Calculated properties

We ran r2SCAN on ErNi2Ge2 [I4/mmm, no. 139] and found that its superconducting gap Δ neglecting 4f magnetic moments is 0.092 meV, its London penetration depth in the absence of 4f moments is 48 nm, its superconducting coherence length without 4f magnetic moments is 790 nm, its electronic specific heat coefficient γ including electron-phonon enhancement is 9.9 mJ/(K² mol of formula units), its N(E_F) for both spins is 0.57 per eV per atom and its plasma frequency ω_p is 5.0 eV.
We ran r2SCAN on Pr3Zn11 [Immm, no. 71] and found that its superconducting gap Δ neglecting 4f magnetic moments is 0.20 meV, its pairing gap spread in the absence of 4f magnetic moments is 32 %, its London penetration depth in the absence of 4f moments is 74 nm, its superconducting coherence length without 4f magnetic moments is 280 nm, its electronic specific heat coefficient γ including electron-phonon enhancement is 22 mJ/(K² mol of formula units) and its N(E_F) for both spins is 0.41 per eV per atom.
When Tm2Cu2In [P4/mbm, no. 127] is calculated with r2SCAN, the superconducting gap Δ neglecting 4f magnetic moments is 0.20 meV, the pairing gap spread in the absence of 4f magnetic moments is 48 %, the London penetration depth in the absence of 4f moments is 59 nm, the superconducting coherence length without 4f magnetic moments is 270 nm, the electronic specific heat coefficient γ including electron-phonon enhancement is 15 mJ/(K² mol of formula units) and the N(E_F) for both spins is 0.82 per eV per atom.
When TbRhSn [P-62m, no. 189] is calculated with r2SCAN, the superconducting gap Δ neglecting 4f magnetic moments is 0.23 meV, the pairing gap spread in the absence of 4f magnetic moments is 260 %, the London penetration depth in the absence of 4f moments is 77 nm, the superconducting coherence length without 4f magnetic moments is 220 nm, the electronic specific heat coefficient γ including electron-phonon enhancement is 6.7 mJ/(K² mol of formula units) and the N(E_F) for both spins is 0.56 per eV per atom.
When NdNi2As2 [P4/nmm] is calculated with r2SCAN, the superconducting gap Δ neglecting 4f magnetic moments is 0.12 meV, the pairing gap spread in the absence of 4f magnetic moments is 150 %, the London penetration depth in the absence of 4f moments is 61 nm, the superconducting coherence length without 4f magnetic moments is 630 nm, the electronic specific heat coefficient γ including electron-phonon enhancement is 5.9 mJ/(K² mol of formula units) and the N(E_F) for both spins is 0.33 per eV per atom.
We ran r2SCAN on TbPdGa [Pnma] and found that its superconducting gap Δ neglecting 4f magnetic moments is 0.18 meV, its pairing gap spread in the absence of 4f magnetic moments is 30 %, its London penetration depth in the absence of 4f moments is 66 nm, its superconducting coherence length without 4f magnetic moments is 330 nm, its electronic specific heat coefficient γ including electron-phonon enhancement is 5.9 mJ/(K² mol of formula units) and its N(E_F) for both spins is 0.53 per eV per atom.